First-principles data

hybrid DFT (HSE06) run on Ti5Ge3 in P63/mcm, No. 193, Al-for-Ge substitution, 1 in every 12 substituted finished: density of states within about 0.4 eV of the Fermi level = 0.430 states/eV per atom
DFT (PBEsol) run on SrNi2Mg3 in P6/mmm, No. 191 finished: density of states within about 0.4 eV of the Fermi level = 0.543 states/eV per atom, shear modulus (Hill average) = 30.08 GPa, Young's modulus (Hill average) = 75.90 GPa, elastic constant C11 = 81.22 GPa, elastic constant C12 = 27.20 GPa, elastic constant C13 = 42.45 GPa